Simulation summary

Compound; System; Method; Remark; C_Q(¹⁷O) [MHz]
a-In-Ga-O (cation ratio In:Ga = 1:1); "O atom (bonded to 3 In and 1 Ga; 2.88 Å from the defect) at an O vacancy holding one H (charge +1; as H on metal; the missing O was bonded to 1 In and 2 Ga; nearest metals Ga at 1.8 Å, In at 2.0 Å, Ga at 2.7 Å, Ga at 3.0 Å and In at 3.2 Å)"; LAK on r2SCAN geometries; "such values missed their lab check; a learned potential made the glass; the sign means little, as η is near 1"; -2.30